{"compound": "initially bare monoclinic HfO2(-111), after adsorbing 3.1 HCl per nm²", "system": "1.31 nm² cell", "method": "r2SCAN+rVV10", "remark": "a rebuilt layer, which a real surface needn't reach; from a provisional projection", "mean Cl-Hf ICOHP for added Cl bonded to 1 Hf [eV]": -3.76, "ICOBI_avg (Cl–Hf) for added Cl with 1 Cl–Hf bonds": 0.58}